Computed values

compound	symmetry	functional	remark	formation enthalpy [eV atom⁻¹]
Sn₂Cu₃Co₃	R3m	r2SCAN+rVV10	doubtful: it includes the strain energy of another functional's geometry	0.16